DFT results

Calculations on Fe5 Ir1 (#65) with DFT-HSE06 yield a DOS within ~0.2 eV of EF of 0.308 states/eV per atom, an electron spin polarization in an energy window around EF of -27.62 % and a max. atomic spin moment ms of 3.200 Bohr magnetons.
With DFT-PBEsol, we obtain for B2 Ba1 Rh3 (#191) (+2% biaxial strain parallel to (0001), zero out-of-plane strain) a DOS within ~0.2 eV of EF of 0.294 states/eV per atom, an E(ε) − E(0) of 14.85 meV/atom and an avg. in-plane stress (+ = tension) of 8.297 GPa.
Calculations on Ti2 Y1 (#166) with optB86b-vdW yield a DOS within ~0.2 eV of EF of 1.425 states/eV per atom and a Fermi-surface average of vF of 2.372 10⁵ m/s.
Calculations on L10 AuCu (-1% strain applied along the [110] axis) with TPSS yield a DOS within ~0.2 eV of EF of 0.296 states/eV per atom, a Fermi-surface average of vF of 9.404 10⁵ m/s, an E(ε) − E(0) of 0.396 meV/atom and a longitudinal stress in uniaxial tension (+) or compression (−) of -0.767 GPa.
With vdW-DF2, we obtain for Ag1 Rh2 Y3 (#123) (in the unit cell of Sc3Rh2Ag) a DOS within ~0.2 eV of EF of 0.576 states/eV per atom.
Calculations on Ni3Sb (Pm-3m) with WC yield a DOS within ~0.2 eV of EF of 0.912 states/eV per atom and a Fermi-surface average of vF of 2.664 10⁵ m/s.
With LAK, we obtain for C1 N3 Ta2 W2 (#6) a DOS within ~0.2 eV of EF of 0.240 states/eV per atom.
With optB88-vdW, we obtain for Al1 Bi4 In3 (#160) a DOS within ~0.2 eV of EF of 0.095 states/eV per atom.
Calculations on Ag1 Au3 Ti2 (#99) with DFT-HSE06 yield a DOS within ~0.2 eV of EF of 0.312 states/eV per atom, an electron spin polarization in an energy window around EF of 36.43 % and a max. atomic spin moment ms of 0.637 Bohr magnetons.
Calculations on Hf2MnRh (P4/mmm) (-0.8% uniaxial strain along [110]) with DFT-HSE06 yield a DOS within ~0.2 eV of EF of 0.212 states/eV per atom, a Fermi-surface average of vF of 4.676 10⁵ m/s, an E(ε) − E(0) of 0.844 meV/atom and a longitudinal stress in uniaxial tension (+) or compression (−) of -1.974 GPa.
With r2SCAN+rVV10, we obtain for P2 Ru2 Y1 (#139) a DOS within ~0.2 eV of EF of 0.357 states/eV per atom.
With TM, we obtain for Zr2PtCuAl4 (Amm2) a DOS within ~0.2 eV of EF of 0.561 states/eV per atom.